Task: estimate the a collision-limit estimate on r2SCAN-D4//PBE0-D3(BJ) result for the gas-phase reaction GaBr3(NHMe2) → GaBr3 + HNMe2 (remark: not checked against measurements).
Answer: upper bound on log10(k∞/s⁻¹) at 200 °C 2.5, upper bound on log10(k∞/s⁻¹) at 300 °C 5.3 and upper bound on log10(k∞/s⁻¹) at 400 °C 7.3

Q: What does RPBE//rev-vdW-DF2 give for CoCp(CO) adsorbed on Co/Si-terminated CoSi(100) (remark: the same calculation in rev-vdW-DF2 missed its lab check; some starts fell apart, so it may be short-lived)?
A: The formation energy (reference phases: Co(s), CH4(g), H2O(g), H2(g)) is 7.48 eV.

Task: estimate the PW6B95-D3(BJ)//ωB97X-D3(BJ) result for the gas-phase insertion MoCl4 + SiH2 → Mo(SiH2Cl)Cl3 (remark: the same calculation in ωB97M-V missed its lab check on transition metals' reaction enthalpies).
Answer: enthalpy change from reactants to products at 298 K -242.3 kJ/mol

Q: What does r2SCAN+rVV10 + harmonic transition-state theory on rescaled r2SCAN geometries and vibrations give for N hopping between interstitial positions in Al (space group #225) (N2 pressure of 1 bar, dilute limit assumed, compound phases excluded) (remark: the same calculation in r2SCAN missed its lab check on diffusivities; beyond the dilute limit, so only a formal value)?
A: The log10 permeability in atoms/(m·s) at 100 °C is 16.8, the log10 permeability in atoms/(m·s) at 400 °C is 17.6 and the log10 permeability in atoms/(m·s) at 800 °C is 18.1.

Q: What does r2SCAN on HSE06 geometries give for a defect pair of Si substituting for Ga and the In vacancy in ZnGaInO4 (space group #10) (Ga and Zn ordered in rows, charge -1, spin 1/2, on the In site with 6 O at a mean 2.19 Å, about C1 symmetry, nucleus: In with 6 O at 2.14 to 2.24 Å, 5.06 Å from the atom with the most spin)?
A: The C_Q(¹¹⁵In) is 155 MHz and the atomic spin population (Voronoi partitioning) is 0.000 electrons.

Task: estimate the PBE0-D3(BJ) on r2SCAN+rVV10 geometries result for the reaction Si-N + HF → Si-F + H-N of one molecule with one Si-N bond in amorphous Si2N2O (at one 1.75 Å bond picked as typical, with the attacked Si bonded to 4 N, and the leaving N to 3 Si at angles of 109° and 121° to the bond) (remark: barely checked against measurements; a learned potential made the glass; probably about 0.2 eV too low, to judge by coupled cluster on molecules; the attacked bond doesn't fully break).
Answer: transition state energy E_TS (referenced to the free gas and pristine glass) 1.58 eV and E_a (from the molecule's lowest state next to the bond) 1.87 eV

Q: What does transition-state theory on optB88-vdW//r2SCAN+rVV10 give for the reaction Hf(NMe2)4 → C8H23HfN4* + H* (by C-H scission; Hf(NMe2)4 = tetrakis(dimethylamido)hafnium) at a full inhibitor layer of isopropanol (bound by iPrOH → C3H7O* + ½ H2; 3.8 per nm²), less one molecule per cell, on Ru(0001) (clean surface) (A = 1.57 nm², P = 10 Pa) (remark: not checked against measurements; no path to this product was searched; the inhibitors move aside, over an unknown barrier; with estimated vibrations)?
A: The lg(k_rev/s⁻¹), T = 250 °C is 7.4.

Task: estimate the DD-PBE0 on HSE06 geometries result for a vacancy of Ti in rutile TiO2 (space group P42/mnm) (charge 0, spin 1, about C1 symmetry) (remark: the state is in doubt).
Answer: N↑ − N↓ summed over all O atoms 1.99 electrons and N↑ − N↓ summed over all Ti atoms 0.01 electrons

Q: What does RPBE//rev-vdW-DF2 give for adsorbed cyclo[CCCHCHCH] on the Al-terminated RuAl(100) surface (remark: the same calculation in rev-vdW-DF2 missed its lab check)?
A: The formation energy ΔE_f with respect to gaseous CH4 and H2 is 6.84 eV.

Q: What does r2SCAN+rVV10 give for the etch step (*Ge)2SiCl2 + Cl(g) → (*Ge)SiCl3 + *Ge• (Cl• breaking the Si-Ge back bond, from the Si side; once the site has reacted with 1 Cl2; Ge in place of two of the site's Si neighbours) on (2×1)-reconstructed Si(100) carrying one Cl on every dimer atom (1.18 nm² surface cell) (remark: includes the strain of a crowded layer; the path was followed in a higher electronic state)?
A: The equilibrium length of the newly formed Si-Cl bond in the optimized product structure is 2.04 Å.

Q: What does HISS give for interstitial O in a non-crystalline In-Ga-Zn mixed oxide (In:Ga:Zn = 1:1:2 by moles of metal) (peroxo site, q = 0 geometry: d(O–Ga) = 1.96 Å, d(O–Zn) = 2.06 Å, d(O′–Ga) = 1.88 Å, d(O′–Zn) = 1.93 Å) (remark: a learned potential made the glass; not checked against measurements, and a related check on crystals missed; a single hole may be bound too weakly; one site in one model)?
A: The E_c − ε(1-/0) is 1.38 eV, the E_c − ε(2-/1-) is 2.27 eV, the ε(1-/0) − E_v is 1.97 eV and the ε(2-/1-) − E_v is 1.07 eV.

Q: What does r2SCAN+rVV10 give for HfO2 (polar orthorhombic Pca2₁) doped with Gd on 12.5% of the cation sublattice and charge-balanced by vacancies on 3.12% of O sites ((111) film, -2% biaxial strain, one Hf28Gd4O62 SQS)?
A: The cell volume per cation is 33.44 Å3, the avg. polar displacement of anions vs. ideal fluorite lattice sites is 0.244 Å and the mean of the two in-plane normal stresses (positive in tension) is -6.2 GPa.

Task: estimate the scalar-relativistic PBE0 result for a pair of neutral Cr and Mn atoms in vacuum (most stable electronic state found, E = 0 for the dissociated atoms) (remark: not checked against measurements).
Answer: interaction energy at a separation of 0.5 Å 1061.2 eV, interaction energy at a separation of 0.6 Å 529.7 eV, interaction energy at a separation of 0.7 Å 278.0 eV, interaction energy at a separation of 0.8 Å 153.8 eV, interaction energy at a separation of 0.9 Å 88.12 eV and interaction energy at a separation of 1 Å 50.75 eV

Q: What does LAK give for CoMo3B3 (space group #63) (r2SCAN-relaxed structure, a < b < c)?
A: The mean Fermi velocity v_F is 3.21 ×10⁵ m/s.

Task: estimate the DD-r2SCAN result for Ir substituting for Hf in monoclinic HfO2 (N↑ − N↓ equivalent to 0 μB at q = -5 and 1 μB at q = -6, higher-lying local minimum at q = -5) (remark: the same atoms are lower as another defect; an unsure charge correction; the host also self-traps holes; such values missed their lab check).
Answer: vertical photoluminescence energy for hole capture at charge -6 4.57 eV

Q: What does r2SCAN-D4//ωB97X-D3(BJ) give for the reactant complex of the gas-phase ligand exchange TaI5 + Al(C2H5)3 → Ta(C2H5)I4 + Al(C2H5)2I (singlet) (remark: not checked against measurements)?
A: The ΔH(298 K) relative to separated reactants is -29.5 kJ/mol.